Computed values

HfO2 (amorphous, bare surface), reaction O-[C3H9Si]* + Hf(NMe2)4 → O-Hf(NMe2)3* + [C3H9Si]NMe2 (Hf(NMe2)4 = tetrakis(dimethylamido)hafnium) at a full inhibitor layer of (dimethylamino)trimethylsilane (bound by SiMe3(NMe2) → SiC3H9* + C2H6N*; 0.8 per nm²), surface cell area 1.19 nm² by ωB97M-V//r²SCAN+rVV10 (remark: not checked against measurements; one patch of a glass that a learned potential made) => transition-state energy (relative to the separated reactants) -1.01 eV, activation barrier (from the adsorbed state) 1.37 eV, reaction energy (from the separated reactants to the adsorbed products) -2.42 eV, reaction energy (from the separated reactants to the separated products) -1.33 eV